The (10-10) facet of Hf6GaBi2 (P-62m) (film 6.6 angstroms in thickness) was studied in LDA (remark: doubtful: it includes the strain energy of another functional's geometry), where its surface formation energy equals 1.54 J m-2.
Within GGA-PBEsol, the (11-20) surface of Hf2ZrTiN4 (R-3m) (7.9 Å film) is found to have a surface formation energy of 2.97 J m-2.
Within HSE06, the (11-20) facet of MgCuAs (P3m1) (film 6.2 angstroms in thickness) (remark: doubtful: it includes the strain energy of another functional's geometry) is found to have a surface formation energy of 0.65 J m-2.
The (100) surface of Sr2ScO3F (P4/nmm) (10.1 Å film) was studied in HSE06, where its surface formation energy equals 0.80 J m-2.
Within r2SCAN+D3(BJ)-ATM, the (001) facet of Mg4VO5 (I4/m) (film 6.4 angstroms in thickness) (remark: not the ground state) is found to have a surface formation energy of 1.34 J m-2.
The (010) facet of YAsS (Pnma) (film 5.7 angstroms in thickness) was studied in r²SCAN, where its surface formation energy equals 1.43 J m-2.
The (110) surface of Nb8In (I4/mmm) (13.9 Å film) was studied in GGA-PBEsol, where its surface formation energy equals 2.69 J m-2.
Within rVV10, the (110) facet of TiRhCoSn (F-43m) (film 4.4 angstroms in thickness) (remark: not the ground state; doubtful: it includes the strain energy of another functional's geometry) is found to have a surface formation energy of 1.43 J m-2.